First-principles data

compound	space group	method	result
ordered Sr0.5Ca0.5As2O4	No. 8	HSE06+D3(BJ)	calculated band gap 4.76 eV
Ba1 Bi1 P1 S4	No. 12	optB86b-vdW	density of states within about 0.4 eV of the Fermi level 0.324 states/eV per atom